crystal & case & method & remark & result \\
\hline
initially bare (110)-oriented GaAs after a surface uptake of 8.9 × 10¹⁴ HBr/cm² & reaction HBr(g) → HBr(surface, split or whole), surface unit cell of 1.35 nm² & r²SCAN+rVV10 & this method missed its lab check on metals; a rebuilt layer, which a real surface needn't reach & cumulative average reaction energy up to this coverage, starting from zero -1.10 eV; avg. reaction energy, initial coverage 6.7 nm⁻², final coverage as stated -0.72 eV \\
Ge(110):H, one H on each top Ge atom, after substituting Br for 6.6 H per nm² & reaction H(surface) + HBr(g) → Br(surface) + H2(g), surface unit cell of 1.36 nm² & r²SCAN+rVV10 & this method missed its lab check on metals & cumulative average reaction energy up to this coverage, starting from zero -0.72 eV; avg. reaction energy, initial coverage 4.4 nm⁻², final coverage as stated -0.45 eV \\
α-quartz SiO2(10-10) with 7.6 vicinal silanols per nm², after replacing 0.8 OH per nm² by F & reaction OH(surface) + 1/2 F2(g) → F(surface) + 1/2 O2(g) + 1/2 H2(g), surface unit cell of 1.31 nm² & rev-vdW-DF2//r²SCAN+rVV10 & not checked against measurements & cumulative average reaction energy up to this coverage, starting from zero -0.40 eV \\
initially bare Mo(211), after adsorbing 12.4 N per nm² & reaction N(g) → N(surface), 0.97 nm² cell & RPBE//r²SCAN+rVV10 & r2SCAN+rVV10 missed its lab check; a rebuilt layer, which a real surface needn't reach; r2SCAN+rVV10's magnetism here may be an artefact & cumulative average reaction energy up to this coverage, starting from zero -6.08 eV \\
GaN(0001) slab with F at three per four uppermost Ga atoms, after 1.0 N per nm² were each swapped for 3 F & reaction N(surface) + 3 HF(g) → 3 F(surface) + NH3(g), surface unit cell of 1.05 nm² & RPBE//r²SCAN+rVV10 & not checked against measurements; a rebuilt layer, which a real surface needn't reach; the polar slab has an unscreened field & cumulative average reaction energy up to this coverage, starting from zero -1.81 eV \\
initially clean W(110) after adsorption of 1.2 Br atoms per nm² & reaction 1/2 Br2(g) → Br(surface), surface unit cell of 0.85 nm² & rev-vdW-DF2//r²SCAN+rVV10 & r2SCAN+rVV10 missed its lab check & cumulative average reaction energy up to this coverage, starting from zero -2.63 eV \\
HF/β-Si$_{3}$N$_{4}$(0001) (reconstructed, initially bare, HF coverage 4.7 nm⁻²) & reaction HF(g) → HF(surface, split or whole), surface unit cell of 1.50 nm² & rev-vdW-DF2//r²SCAN+rVV10 & not checked against measurements; a rebuilt layer, which a real surface needn't reach; its edge-sharing tetrahedra may be unusually reactive & cumulative average reaction energy up to this coverage, starting from zero -3.75 eV; avg. reaction energy, initial coverage 2.7 nm⁻², final coverage as stated -3.70 eV \\
rearranged form of bare C54-TiSi2(001), after adsorbing 5.1 I per nm² & reaction HI(g) → I(surface) + 1/2 H2(g), 1.57 nm² cell & rev-vdW-DF2//r²SCAN+rVV10 & not checked against measurements; a rebuilt layer, which a real surface needn't reach & cumulative average reaction energy up to this coverage, starting from zero -2.02 eV \\